Ba1 N1 Pd1 (P42/mmc, no. 131) | MACE-MPA-0 (machine-learned potential) | shear modulus (Hill average): 26.86 GPa | Young's modulus (Hill average): 70.34 GPa | elastic constant C11: 130.1 GPa | elastic constant C12: 44.33 GPa | elastic constant C13: 32.29 GPa | elastic constant C33: 88.03 GPa
Ba1 Li4 P2 (R-3m, no. 166) | SevenNet-0+D3(BJ) (machine-learned potential) | shear modulus (Hill average): 19.61 GPa | Young's modulus (Hill average): 49.92 GPa | elastic constant C11: 83.35 GPa | elastic constant C12: 26.56 GPa | elastic constant C13: 10.83 GPa | elastic constant C33: 70.47 GPa
Ag1 Al2 Co4 Cu1 (Cmmm, no. 65) | EAM (force field) | shear modulus (Hill average): 39.74 GPa | Young's modulus (Hill average): 106.9 GPa | highest zone-centre vibration of the computed cell: 325.2 cm⁻¹ | Poisson's ratio (Hill average): 0.345 | longitudinal speed of sound in a polycrystal: 4.872 km/s | transverse speed of sound in a polycrystal: 2.369 km/s
Fe1 Si1 Sn1 (I4/mmm, no. 139) | HSE06 (remark: doubtful) | shear modulus (Hill average): 44.96 GPa | Young's modulus (Hill average): 115.8 GPa | highest zone-centre vibration of the computed cell: 337.0 cm⁻¹ | energy of mixing from FeSi2 and FeSn2 in the P4/mmm structure: 77.19 meV/atom | Poisson's ratio (Hill average): 0.288 | longitudinal speed of sound in a polycrystal: 4.782 km/s
As5 Ga1 Sc4 (Imm2, no. 44) | PET-OMat-S (machine-learned potential) | shear modulus (Hill average): 9.25 GPa | Young's modulus (Hill average): 26.27 GPa | Poisson's ratio (Hill average): 0.420 | longitudinal speed of sound in a polycrystal: 4.230 km/s | transverse speed of sound in a polycrystal: 1.574 km/s | elastic Debye temperature: 175.7 K
Ge1 Hf5 N8 (R-3m, no. 166) | SevenNet-0 (machine-learned potential) | shear modulus (Hill average): 74.85 GPa | Young's modulus (Hill average): 200.3 GPa | highest zone-centre vibration of the computed cell: 745.9 cm⁻¹ | energy of mixing from Ge3N4 and Hf3N4 in the Fd-3m structure: 61.03 meV/atom | Poisson's ratio (Hill average): 0.338 | longitudinal speed of sound in a polycrystal: 5.540 km/s
LaVO4 (lanthanum orthovanadate) (Pban, no. 50) | PBEsol | shear modulus (Hill average): 53.57 GPa | Young's modulus (Hill average): 141.6 GPa | Poisson's ratio (Hill average): 0.321 | longitudinal speed of sound in a polycrystal: 6.155 km/s | transverse speed of sound in a polycrystal: 3.157 km/s
Br3 Cl1 O1 Rb1 V1 (P1, no. 1) | HSE06 | shear modulus (Hill average): 2.95 GPa | Young's modulus (Hill average): 7.39 GPa | highest zone-centre vibration of the computed cell: 1116 cm⁻¹ | energy of mixing from RbVOBr4 and RbVOCl4 in the C2 structure: -1.065 meV/atom | Poisson's ratio (Hill average): 0.250 | longitudinal speed of sound in a polycrystal: 1.669 km/s
Cr2 Mo3 Ti1 V6 (Immm, no. 71) | PET-OMat-S (machine-learned potential) | shear modulus (Hill average): 31.74 GPa | Young's modulus (Hill average): 90.31 GPa | highest zone-centre vibration of the computed cell: 304.8 cm⁻¹ | energy of mixing from V2MoCr and V2MoTi in the Fm-3m structure: 4.386 meV/atom | Poisson's ratio (Hill average): 0.423 | longitudinal speed of sound in a polycrystal: 5.651 km/s
Mo1 O5 W1 (Amm2, no. 38) | MACE-MPA-0 (machine-learned potential) | shear modulus (Hill average): 54.91 GPa | Young's modulus (Hill average): 147.8 GPa | Poisson's ratio (Hill average): 0.346 | longitudinal speed of sound in a polycrystal: 6.257 km/s | transverse speed of sound in a polycrystal: 3.035 km/s | elastic Debye temperature: 418.2 K
MgSiF6 (magnesium fluosilicate) (Fm-3m, no. 225) | SevenNet-0 (machine-learned potential) | shear modulus (Hill average): 44.30 GPa | Young's modulus (Hill average): 113.8 GPa | elastic constant C11: 192.1 GPa | elastic constant C12: 36.11 GPa | elastic constant C44: 29.75 GPa | Poisson's ratio (Hill average): 0.285
AgAsF4 (P4/mmm) | PBEsol | shear modulus (Hill average): 25.12 GPa | Young's modulus (Hill average): 69.43 GPa | elastic constant C11: 148.1 GPa | elastic constant C12: 93.86 GPa | elastic constant C13: 62.60 GPa
Cd2HgZnTeSe2S (Pm) | BEEF-vdW | shear modulus (Hill average): 14.99 GPa | Young's modulus (Hill average): 40.09 GPa | highest zone-centre vibration of the computed cell: 239.9 cm⁻¹ | Poisson's ratio (Hill average): 0.337 | longitudinal speed of sound in a polycrystal: 3.276 km/s | transverse speed of sound in a polycrystal: 1.625 km/s
Mo4Al3 (P6/mmm) | PET-MAD-S 1.6 (machine-learned potential) | shear modulus (Hill average): 124.6 GPa | Young's modulus (Hill average): 305.2 GPa | elastic constant C11: 368.6 GPa | elastic constant C12: 94.88 GPa | elastic constant C13: 72.57 GPa | elastic constant C33: 449.0 GPa
Ge2 Ni3 Ru3 Si1 (P-62m, no. 189) | MACE-MPA-0 (machine-learned potential) | shear modulus (Hill average): 78.52 GPa | Young's modulus (Hill average): 208.8 GPa | elastic constant C11: 302.3 GPa | elastic constant C12: 122.7 GPa | elastic constant C13: 183.5 GPa | elastic constant C33: 252.2 GPa
FeSb2 (iron diantimonide) (Pnnm, no. 58) | r²SCAN | shear modulus (Hill average): 87.93 GPa | Young's modulus (Hill average): 209.5 GPa | Poisson's ratio (Hill average): 0.191 | longitudinal speed of sound in a polycrystal: 5.245 km/s | transverse speed of sound in a polycrystal: 3.240 km/s | elastic Debye temperature: 393.4 K; vs experiment: Debye temperature = 327 K (from 270-560 K data, Mössbauer isomer shift)
Ge1 Si5 Ta2 V1 (C2, no. 5) | PET-OMat-S (machine-learned potential) | shear modulus (Hill average): 123.4 GPa | Young's modulus (Hill average): 299.2 GPa | Poisson's ratio (Hill average): 0.212 | longitudinal speed of sound in a polycrystal: 6.492 km/s | transverse speed of sound in a polycrystal: 3.925 km/s | elastic Debye temperature: 530.8 K
Ge3 Sr2 Zn1 (Cm, no. 8) | PET-OMat-S (machine-learned potential) | shear modulus (Hill average): 19.46 GPa | Young's modulus (Hill average): 49.34 GPa | Poisson's ratio (Hill average): 0.268 | longitudinal speed of sound in a polycrystal: 3.457 km/s | transverse speed of sound in a polycrystal: 1.947 km/s | elastic Debye temperature: 221.4 K
WMnNiAl (F-43m) | MACE-MPA-0 (machine-learned potential) | shear modulus (Hill average): 49.03 GPa | Young's modulus (Hill average): 135.3 GPa | elastic constant C11: 218.3 GPa | elastic constant C12: 172.5 GPa | elastic constant C44: 81.10 GPa | Poisson's ratio (Hill average): 0.380
Hg2 Mg1 Se5 Zn2 (I-4m2, no. 119) | PBEsol | shear modulus (Hill average): 18.58 GPa | Young's modulus (Hill average): 50.14 GPa | elastic constant C11: 85.39 GPa | elastic constant C12: 31.32 GPa | elastic constant C13: 48.35 GPa
Cd2 Cu1 Mg1 Se4 (I-42m, no. 121) | MACE-MPA-0 (machine-learned potential) | shear modulus (Hill average): 13.99 GPa | Young's modulus (Hill average): 37.70 GPa | elastic constant C11: 49.98 GPa | elastic constant C12: 34.97 GPa | elastic constant C13: 36.52 GPa | elastic constant C33: 54.13 GPa
Al4 As1 P2 Sb1 (P3m1, no. 156) | GFN1-xTB (tight binding) | shear modulus (Hill average): 22.56 GPa | Young's modulus (Hill average): 61.09 GPa | elastic constant C11: 105.0 GPa | elastic constant C12: 63.83 GPa | elastic constant C13: 38.23 GPa | elastic constant C33: 136.4 GPa
Cd4 Mg2 Se1 Te5 (P3m1, no. 156) | PET-OMat-S (machine-learned potential) | shear modulus (Hill average): 12.81 GPa | Young's modulus (Hill average): 34.32 GPa | elastic constant C11: 56.12 GPa | elastic constant C12: 26.89 GPa | elastic constant C13: 23.59 GPa | elastic constant C33: 60.90 GPa
As5 B1 Ga4 (R3m, no. 160) | PBEsol | shear modulus (Hill average): 46.44 GPa | Young's modulus (Hill average): 115.9 GPa | elastic constant C11: 138.4 GPa | elastic constant C12: 47.34 GPa | elastic constant C13: 37.14 GPa | elastic constant C33: 169.8 GPa
La1 Mg1 Sn2 (P4/mmm, no. 123) | MACE-MPA-0 (machine-learned potential) | shear modulus (Hill average): 26.17 GPa | Young's modulus (Hill average): 66.25 GPa | elastic constant C11: 65.03 GPa | elastic constant C12: 28.68 GPa | elastic constant C13: 36.68 GPa | elastic constant C33: 103.8 GPa
Bi1 Mg2 Sb1 Sr1 (Cmcm, no. 63) | PBEsol+D3(BJ) | shear modulus (Hill average): 12.10 GPa | Young's modulus (Hill average): 33.08 GPa | highest zone-centre vibration of the computed cell: 307.9 cm⁻¹ | Poisson's ratio (Hill average): 0.367 | longitudinal speed of sound in a polycrystal: 3.212 km/s | transverse speed of sound in a polycrystal: 1.471 km/s
Ca2 Mn1 O3 (P-3m1, no. 164) | rigid-ion Morse (force field) | shear modulus (Hill average): 64.67 GPa | Young's modulus (Hill average): 164.7 GPa | elastic constant C11: 195.2 GPa | elastic constant C12: 78.22 GPa | elastic constant C13: 86.84 GPa | elastic constant C33: 197.4 GPa
ZnHfN2 (I-42d) | PET-OMat-S (machine-learned potential) | shear modulus (Hill average): 46.55 GPa | Young's modulus (Hill average): 125.5 GPa | energy relative to the P3m1 structure: 78.34 meV/atom | Poisson's ratio (Hill average): 0.347 | longitudinal speed of sound in a polycrystal: 4.926 km/s | transverse speed of sound in a polycrystal: 2.382 km/s
In1 N4 Sc2 Y1 (I4/mmm, no. 139) | PBEsol | shear modulus (Hill average): 122.2 GPa | Young's modulus (Hill average): 301.8 GPa | elastic constant C11: 341.5 GPa | elastic constant C12: 100.5 GPa | elastic constant C13: 120.3 GPa
NbCoGe (P63mc) | SevenNet-l3i5 (machine-learned potential) | shear modulus (Hill average): 64.27 GPa | Young's modulus (Hill average): 172.3 GPa | elastic constant C11: 260.3 GPa | elastic constant C12: 138.8 GPa | elastic constant C13: 141.2 GPa | elastic constant C33: 254.1 GPa
As4 Ge2 K3 Rb1 (Cm, no. 8) | PET-MAD-S 1.6 (machine-learned potential) | shear modulus (Hill average): 10.52 GPa | Young's modulus (Hill average): 27.12 GPa | highest zone-centre vibration of the computed cell: 271.1 cm⁻¹ | energy of mixing from Rb2GeAs2 and K2GeAs2 in the Ibam structure: 2.452 meV/atom | Poisson's ratio (Hill average): 0.288 | longitudinal speed of sound in a polycrystal: 3.234 km/s
Al5P3As2 (Imm2) | GFN1-xTB (tight binding) | shear modulus (Hill average): 34.63 GPa | Young's modulus (Hill average): 89.01 GPa | Poisson's ratio (Hill average): 0.285 | Vickers hardness (empirical estimate): 5.229 GPa | longitudinal speed of sound in a polycrystal: 6.274 km/s | transverse speed of sound in a polycrystal: 3.440 km/s